Q: What does PBE give for NbMo (space group No. 65) (-1.5% equibiaxial strain in (100)) (remark: without LO-TO splitting)?
A: The ω_max(Γ) is 255 cm⁻¹.

Task: estimate the PBEsol+U result for NbFeSb half-Heusler (remark: without LO-TO splitting).
Answer: ω_max(Γ) 266 cm⁻¹

Task: estimate the PBE+D3 result for Al2NP (space group No. 160) (uniaxial [11-20] strain of +1%, laterally clamped) (remark: without LO-TO splitting).
Answer: ω_max(Γ) 636 cm⁻¹

Q: What does MACE-MPA-0+D3(BJ) (machine-learned potential) give for KLaRu2O6 (space group No. 38) (+4.5% equibiaxial strain in (001)) (remark: without LO-TO splitting)?
A: The ω_max(Γ) is 504 cm⁻¹.

Q: What does EAM (force field) give for Mo2PtAg (space group No. 25) (remark: without LO-TO splitting)?
A: The ω_max(Γ) is 198 cm⁻¹.

Task: estimate the PW91 result for B2Te5 (space group No. 87) (remark: without LO-TO splitting).
Answer: ω_max(Γ) 617 cm⁻¹

Q: What does GFN1-xTB (tight binding) give for GaAlAs2 (space group No. 156) (+2% equibiaxial strain in (0001)) (remark: without LO-TO splitting)?
A: The ω_max(Γ) is 313 cm⁻¹.

Task: estimate the PET-MAD-S 1.6 (machine-learned potential) result for Na4PNI2 (space group No. 156) (remark: without LO-TO splitting).
Answer: ω_max(Γ) 1015 cm⁻¹